Calculations on Ag$_{2}$CuFe (P4/mmm) with r2SCAN+rVV10 yield a density of states N(E) averaged over approximately E$_{F}$ ± 0.2 eV of 0.527 states/eV per atom, a ⟨v$_{F}$⟩ of 5.993 10⁵ m/s, a spin polarization ratio near the Fermi energy of -49.07 % and a maximum site-projected spin moment of 3.190 μ_B.
Calculations on BaRhIrSi2 (I-4m2) with DFT-PBEsol yield a min. optical phonon freq. at Γ (imag. as negative) of 99.21 cm⁻¹, an ab-plane electron-phonon resistivity at 300 K of 27.61 μΩ cm, a phonon-limited resistivity along the c axis at 300 K of 11.12 μΩ cm, an electron-phonon coupling parameter of 0.179 and an electron mean free path at 300 K of 15.07 nm.
With r2SCAN+D3(BJ), we obtain for BeHg$_{3}$S$_{2}$Se$_{2}$ (Fmm2) an electron effective mass of 0.07 m_e.
Calculations on MgHgZn2Se4 (P-4m2) (-4.5% biaxial strain in the (001) plane, other dimensions held) with DFT-HSE06 yield a nearest-neighbor distance averaged over all atoms of 2.440 Å, a shortest Mg–neighbor distance in the first coordination shell of 2.490 Å and a largest Mg–ligand distance in the first coordination shell of 2.490 Å.
Experimentally, unstrained MgSe (zinc blende, F-43m) has a band gap of 4.05 eV (300 K). Calculations on rock-salt MgSe (Fm-3m) (+3.6% shear strain between [110] and [001]) with evGW@r2SCAN yield a theoretical VBM–CBM gap of 3.2 eV.
With r2SCAN+rVV10, we obtain for O$_{4}$Sn$_{3}$Zn (Pmm2) (remark: without LO-TO splitting) a highest optical phonon frequency at Γ of 572 cm⁻¹.
With DFT (LDA), we obtain for F$_{2}$Fe$_{2}$OPb$_{2}$S$_{2}$ (I4/mmm) (-2% isotropic strain within the (001) plane) a net magnetization of 0.8 Bohr magnetons per atom.
With MS0, we obtain for AsCa$_{2}$La$_{4}$NSn$_{2}$ (I4/mmm) a density of states N(E) averaged over approximately E$_{F}$ ± 0.2 eV of 0.559 states/eV per atom.
Calculations on Fr$_{2}$Se$_{3}$ (Cmc2$_{1}$) with rMS-RPBEl yield a volume per atom of 48 A^3/atom.
Calculations on Co$_{2}$LaN$_{2}$Sr (P$\bar{4}$m2) with DFT-HSE06 yield a theoretical VBM–CBM gap of 0.0 eV.
Calculations on AgFPbSe (P4/nmm) (-1% isotropic strain within the (001) plane) with DFT-r2SCAN yield a lattice constant a of 4.086 Å, a cell length c of 9.652 Å, a density ρ of 8.512 g cm⁻³, a nearest-neighbor distance averaged over all atoms of 2.662 Å, a shortest F–neighbor distance in the first coordination shell of 2.540 Å and a largest F–ligand distance in the first coordination shell of 2.540 Å.
Calculations on Hf3In (Pm-3n) with DFT-PBEsol yield an E$_{f}$ of -0.1 eV per atom.
With DFT-r2SCAN, we obtain for Al$_{3}$AsInP$_{3}$ (Pmm2) (at a pressure of 3 GPa) a volume per atom of 22 A^3/atom.
With DFT-HSE06, we obtain for AlAs$_{2}$Ga$_{2}$P (P3m1) a C$_{13}$ of 37.50 GPa, a C$_{33}$ of 162.6 GPa, a C$_{44}$ of 43.52 GPa, a Poisson's ratio (Voigt–Reuss–Hill average) of 0.242, an empirical-model Hv of 7.456 GPa and a polycrystalline longitudinal elastic wave velocity v$_{l}$ of 5.767 km s⁻¹.
With DFT-r2SCAN, we obtain for AcLa$_{2}$Na$_{3}$Te$_{6}$ (C2/m) a density ρ of 5.195 g cm⁻³, a nearest-neighbor distance averaged over all atoms of 3.260 Å, a lattice constant a of 8.121 Å, a b-axis length of 14.07 Å, a cell length c of 7.970 Å and an angle between the a and c axes of the conventional cell of 109.9 °.
With BLYP, we obtain for AuCuSn (F$\bar{4}$3m) a density of states N(E) averaged over approximately E$_{F}$ ± 0.2 eV of 0.341 states/eV per atom and a ⟨v$_{F}$⟩ of 12.04 10⁵ m/s.